Simulation summary

crystal; symmetry; case; method; E_surf [J/m^2]
CsIBr2; Pnma; (001) surface; r2SCAN+rVV10; 0.20